crystal, case, theory, remark, standard deviation over sites of the vertical level above valence band (charge +1 to 0) [eV], standard deviation over sites of the vertical level above valence band (charge -1 to 0) [eV]
amorphous WO3, Mo on W's site, HSE06, this method missed its lab check; a learned potential made the glass, 0.36, 0.24